DFT results

formula, space group, system, method, remark, result
4H-silicon carbide, "P6_3mc, no. 186", "complex of S replacing C and Sc replacing Si, in its lowest form at each charge", r2SCAN, not checked against measurements, "minimum eigenvalue of the elastic dipole tensor P(q = +1), electron chemical potential at the VBM (positive for a defect that expands the host) 10.0 eV; intermediate principal value of the elastic dipole tensor (positive = expansive) for charge state +1, Fermi level at the VBM 33.9 eV; maximum eigenvalue of the elastic dipole tensor Pij for q = +1 and EF = E_VBM (positive = expansive) 33.9 eV"
layered hexagonal (held flat) Al0.67Sc0.33N with Zn on 2.08% of the cation sites and Ti on 2.08% of the cation sites, -, "stress-free, one quasi-random Al30Sc16TiZnN48 cell", PBEsol, not checked against measurements, a-axis length 3.439 Å; c lattice parameter 4.280 Å
unsupported 8-cation-layer HfO2 (201) slab cleaved from the antipolar Pbca phase, -, "indexed on a 10.0 × 5.2 × 5.0 Å cell, with 3 H2O taken up on each face per 74 Å² cell", r2SCAN+rVV10, not checked against measurements; sensitive to the arrangement of H, mean bond length in cation plane 7 from the higher-E_vac surface 2.133 Å; mean bond length in cation plane 8 from the higher-E_vac surface 2.074 Å
uncovered (0001) face of ruthenium, -, "band of the Si-Cl stretch of Cl bonded to Si (mixed with the Ru-Si stretch of Si bonded to three Cl and Ru; one mode per cell) at the reacting site after the step SiCl4 → SiCl3* + Cl*, 1.0 nm² cell", rev-vdW-DF2, such values missed their lab check in r2SCAN+rVV10; the product may have lower forms, harm. freq. 536 cm⁻¹
amorphous Ga-Zn oxide (Ga:Zn = 5:1), -, "O atom (bonded to 3 Ga; to 2 Ga without the defect; 3.70 Å from the defect) at interstitial H (charge -1; as H on metal; nearest metals Ga at 1.7 Å, Ga at 1.9 Å, Ga at 2.7 Å, Ga at 3.3 Å and Ga at 3.4 Å)", r2SCAN, "not checked against measurements; a learned potential made the glass; usually not the lowest form at this charge; without the cell's charged background, about 0.2 eV higher per unit of positive charge; with the core hole its sign may differ", "O 1s binding energy shift without final-state effects, relative to the O average in the defect-free film -0.72 eV; change in the atom's initial-state O 1s binding energy on introducing the defect 0.01 eV"
non-crystalline ZrSiO4, -, "reaction Si-O + NH3 → Si-NH2 + H-O of one molecule with one Si-O bond, at one 1.68 Å bond picked as typical, with the attacked Si bonded to 4 O, and the leaving O to 2 Si and 1 Zr at angles of 87° and 123° to the bond", rev-vdW-DF2 on r2SCAN+rVV10 geometries, "barely checked against measurements; a learned potential made the glass; other bonds change too; probably about 0.2 eV too low, to judge by coupled cluster on molecules; the search is unsure in glasses with a metal; the highest of 3 saddles; includes the molecule's move from another atom, where it may react more easily; a higher saddle may lie on the way", activation energy relative to the molecule's lowest-energy state next to the bond 2.29 eV
baddeleyite (zirconium oxide), -, "complex of Cl replacing O and Ta replacing Zr, charge +1, spin 1/2, on the O site with 3 Zr at a mean 2.09 Å, about C1 symmetry, nucleus: Ta with 6 O at 2.03 to 2.20 Å and 1 Cl at 2.37 Å, part of the defect and with the most spin", r2SCAN on HSE06 geometries, "transition-metal guests' couplings missed their lab check; the orbital term is left out, and may be large; the isotropic part lacks core polarization; in a test radical the isotropic part was over 25% off the all-electron value", anisotropic hf constant b(¹⁸¹Ta) (defined by A∥ = a + 2b) 39.3 MHz
Mn at the coincidence interface of Rh(111) with O-terminated α-quartz SiO2(0001), -, "one solute atom per 0.81 nm², matched at 13:4 surface cells, rotated by 13.9°, SiO2 strained by -1.5% and -1.5%", RPBE, "the same calculation in r2SCAN missed its lab check; an idealized interface, with no sites tried inside the SiO2; the fracture surfaces are metastable; the bare oxygen-rich face may have a lower form", "solute-induced change in the work of separation per solute atom in the Rice-Wang model, solute on the Rh side after fracture (negative = embrittling) 1.11 eV"
rock-salt magnesia, -, "complex of Sc replacing Mg and Sc replacing Mg, in its lowest form at each charge", r2SCAN, the supercell may bias an open shell's anisotropy; not checked against measurements, lowest principal value of the force dipole tensor at defect charge q = 0 (positive when it dilates the crystal) 7.4 eV; second-largest principal component of the elastic dipole tensor for charge state 0 (positive if the defect expands the lattice) 11.8 eV; largest eigenvalue of the defect force-dipole tensor at charge 0 (positive when the defect expands the lattice) 15.2 eV
tetragonal germanium oxide, -, "Y replacing Ge, charge -1", HSE06 (partly with r2SCAN force constants) + T-matrix, not checked against measurements; the defect's scattering is probably a little low; a charged defect's resonance can depend on the cell's size, "minimum resonant phonon-scattering frequency, sharp or broad, from the phase shifts δ(ω) 1.6 THz"
α-PbO2-type TiO2 co-doped with 1 Zn on Ti sites and 2 F on O sites in 16 formula units, -, "lowest arrangement found, stress-free", LDA, the same calculation in r2SCAN+rVV10 missed its lab check; these methods wrongly put other TiO2 phases below rutile; the α-PbO2-type cell's phonons weren't tested, ΔE_tot w.r.t. the rutile-type phase -14.0 meV per formula unit
a Ge dangling bond (backed by three O) near the interface of GeO2 on Ge(001), -, "3.7 Å into the amorphous GeO2 from interface 2, total charge 0, reaction: Ge-H + HCl → Ge-Cl + H2", r2SCAN, one path at one site in one model; an end point may not be fully relaxed; not checked against measurements, energy of the activated complex (ref. charge-neutral passivated site alone and free HCl) 2.22 eV; final-state energy EFS measured from the neutral passivated site and gas-phase HCl at infinite separation 0.21 eV; total-energy change from separated reactants to separated products -0.02 eV
cuprite (dicopper oxide), -, "interstitial H atom, net spin 1 μB at charge 0 and 0 μB at charge -1, in a metastable form at charge -1", HISS, such values missed their lab check, emission bandwidth at 0 K for electron capture by a center of charge 0 0.17 eV; emission bandwidth at 0 K for hole capture by a center of charge -1 0.19 eV
"ZrO2:Ge,Sn (6.25 and 6.25 cat%, respectively) in the monoclinic P21/c phase", -, "stress-free, one quasi-random Zr28Ge2Sn2O64 cell", LDA, not checked against measurements, ε∞ (mean) 5.23
niobium trialuminide, "I4/mmm, no. 139", "dissolved Ir, rich limits set by the pure elements or spontaneous vacancies, ignoring other compounds", optB86b-vdW on r2SCAN geometries, the same calculation in r2SCAN missed its lab check, "Q (V_Al mechanism, equilibrium, Nb-rich, from the most stable site) 3.53 eV; Q (V_Al mechanism, equilibrium, Al-rich, from the most stable site) 5.41 eV"
AlH2(acac) adsorbed on Al/Cu-terminated θ-CuAl2(101), -, acac: acetylacetonate, RPBE//rev-vdW-DF2, the same calculation in rev-vdW-DF2 missed its lab check, "energy of adsorption (negative = exothermic) 0.08 eV; formation energy relative to Al(s), CH4(g), H2O(g) and H2(g) 5.26 eV"
InAl3P4, "P-43m, no. 215", "Y replacing In, an ordered alloy, with the pure elements as reservoirs", r2SCAN with HSE06 band edges, not checked against measurements, ΔHf (EF = E_VBM + Eg/2) -0.88 eV; defect charge state q (EF at midgap) 0.00 e
fluorine-doped silicate glass (SiOF) with 7 at% F (Si36F8O68 supercell), -, "reaction Si-F + H2S → Si-SH + HF of one molecule with one Si-F bond, at one 1.58 Å bond picked as typical, with the attacked Si bonded to F at 1.58, O at 1.60, O at 1.60 and O at 1.62 Å, and the leaving F to 1 Si", r2SCAN+rVV10, this method missed its lab check on reaction energies; the glass is a bond-switching model, "ΔG_rxn (25 °C, gas-phase byproduct, each gas at 1 bar) 1.11 eV; ΔG_rxn (400 °C, gas-phase byproduct, each gas at 1 bar) 1.14 eV; ΔG_rxn (900 °C, gas-phase byproduct, each gas at 1 bar) 1.16 eV"
wurtzite AlN, P63mc, "Ca on Al's site next to interstitial H, charge +1, C1 symmetry", r2SCAN, -, H–N bond length at the defect 1.023 Å; H···N distance from the defect H atom to the nearest acceptor it points toward 2.11 Å; net μ_spin 1 μ_B
the reaction Ni(iPr-amd)2* → Ni(CH3CH(CH3)NC(CH2)NCH(CH3)CH3)(iPr-amd)* + H* on Ni/Si-terminated NiSi(111) precovered with 3.9 CH3 per nm², -, "1.54 nm² cell, iPr-amd: N,N'-diisopropylacetamidinate", RPBE//rev-vdW-DF2, "the surface itself rearranges; the layer rearranges into a higher form than its reference, and a lower one may exist", apparent activation energy relative to the gas-phase reactant 5.07 eV
"SiO2 (amorphous, ordinary density, from bond switching)", -, "one NO molecule, at one cell's bottleneck, centred 2.48 Å from the nearest atom of the undisturbed glass, closest contact O to O 2.63 Å, at the transition state", r2SCAN+rVV10, the glass is a bond-switching model; the search can miss sites where the gas takes an electron or reacts, highest harmonic eigenfrequency of the guest with the glass immobilised 1990 cm⁻¹; 2nd highest guest harmonic frequency in the frozen-host approximation 220 cm⁻¹; 3rd highest harmonic vibrational wavenumber of the guest in the rigid glass 160 cm⁻¹; rigid-host harmonic frequency ω of guest mode 4 (in descending order of frequency) 90 cm⁻¹; rigid-host harmonic frequency ω of guest mode 5 (in descending order of frequency) 70 cm⁻¹
H-decorated V_S near the interface between amorphous HfO2 and monolayer MoS2, -, 1.5 Å into the monolayer MoS2 from interface 1, HSE06+D3(BJ), one site in one model; the passivant doesn't stay bonded at the defect; its depth differs with its charge; not checked against measurements, binding energy (positive if bound) relative to interstitial H 0.2 Å into the amorphous HfO2 (Fermi level at the VBM of monolayer MoS2) -0.16 eV; binding energy (positive if bound) relative to interstitial H 0.2 Å into the amorphous HfO2 (Fermi level at mid-gap of monolayer MoS2) 0.03 eV; binding energy (positive if bound) relative to interstitial H 0.2 Å into the amorphous HfO2 (Fermi level at the CBM of monolayer MoS2) 0.42 eV
gas-phase ion-pair formation e⁻ + FeCpMe(CO)2 → FeCp(CO)2⁺ + CH3⁻ + e⁻, -, -, PBE0-D3(BJ)//ωB97X-D3(BJ), not checked against measurements, thermodynamic energy threshold E_thr at 0 K 8.76 eV
non-crystalline HfOF2, -, "ligand transfer F* + SiHCl(CH3)2 → Cl* + SiHF(CH3)2, which hands Cl to a top Hf atom (originally bonded to 6 F), 1.39 nm² cell", HSE06-D3(BJ)//r2SCAN+rVV10, r2SCAN+rVV10 missed its lab check on barriers; a higher saddle may lie on the way; one site of one small amorphous model; the barrier may be largely the molecule's release from another site, activation barrier relative to the adsorbed state 1.06 eV; ETS relative to the separated reactants 0.07 eV; reverse barrier from the adsorbed products 0.87 eV
clean Mo(110) surface after addition of 3.6 N/nm², -, "recoil ejection of Mo from the surface, kick along the outward normal to the Mo atom, which has 10 Mo-Mo and 1 Mo-N bonds to the surface and lies 1.08 Å below the highest atom, 0.84 nm² cell at 0 K", r2SCAN molecular dynamics, this method missed its lab check on differences between elements' cohesive energies; it probably has to squeeze past another atom, threshold recoil energy 11.2 eV; threshold recoil energy / frozen-atom removal energy 1.28
lone B ad-atom on Pd(100), -, -, PBEsol, -, d_min(adatom–Pd) at the lowest-energy adsorption site 2.02 Å; had at the global-minimum site (zero at the clean surface's outermost atom) 0.21 Å; Bader charge at the lowest-energy site 0.45 e; absolute Hirshfeld spin moment of the adatom at its most stable site 0.00 μ_B
aqueous-phase Si–Si bond scission in the SiH2F-SiH3 cluster model of Si through acid hydrolysis by H3O⁺, -, "3 further explicit waters, etchant at 1 mol/L, associative path", LC-ωPBE-D3(BJ)/SMD//B3LYP-D4, "this method missed its lab check; no saddle was found, so a constrained structure stands in for it; probably too high, as the hydronium must stay beside the bond", "ΔG‡(TS1) vs. separated reactants (Si–O formation, 25 °C) 55.4 kJ mol⁻¹"
clean InP(110), -, "reaction Mg (adatom) + In (top layer) → Mg (top layer) + In (adatom) (incorporation of an adatom), 1.47 nm² cell", r2SCAN+rVV10, -, average distance from the Mg adatom to its bonded host neighbors 2.86 Å; mean Mg-host bond distance (Mg in the surface layer) 2.53 Å
a single Rh adatom on Au(100), -, -, RPBE, "the same calculation in r2SCAN+rVV10 missed its lab check on barriers; the adatom is metastable, as it's lower once it enters or rearranges the surface; functionals disagree on its spin", hopping diffusion barrier E_hop along the lowest-barrier direction 1.090 eV; exchange-mechanism migration barrier of the adatom at the surface 0.188 eV
wurtzite GaN, P63mc, "Ca on Ga's site next to Cd on Ga's site, in its lowest form at each charge", HSE06, not checked against measurements, "minimum eigenvalue of the elastic dipole tensor P(q = -1), electron chemical potential at the VBM (positive for a defect that expands the host) 20.5 eV; intermediate principal value of the elastic dipole tensor (positive = expansive) for charge state -1, Fermi level at the VBM 25.9 eV; maximum eigenvalue of the elastic dipole tensor Pij for q = -1 and EF = E_VBM (positive = expansive) 26.2 eV"
amorphous Ga2O3, -, "Ga atom (bonded to 5 O; 3.25 Å from the defect) at interstitial H (charge -1; as H on metal; nearest metals Ga at 1.6 Å, Ga at 2.5 Å, Ga at 3.0 Å, Ga at 3.2 Å and Ga at 3.3 Å)", HSE06 on r2SCAN geometries, such values missed their lab check; a learned potential made the glass; usually not the lowest form at this charge; includes a lasting rearrangement of the glass, ⁷¹Ga NMR quadrupolar coupling parameter C_Q 15.0 MHz
interstitial Be in amorphous W4N, -, "relaxed from the largest voids, mean over sites", RPBE on r2SCAN geometries, not checked against measurements; a learned potential made the glass; the glass settled further at some sites, incorporation energy with respect to bulk Be -0.29 eV